DFT results

compound & symmetry & case & method & density of states within about 0.2 eV of the Fermi level [states/eV per atom] & spin polarisation near the Fermi level [%] & largest spin moment on one atom [μB] \\
\hline
MnCoP$_4$ & P2/m & constrained to the MnRuP$_4$ lattice & PBEsol & 0.319 & -41.58 & 0.520 \\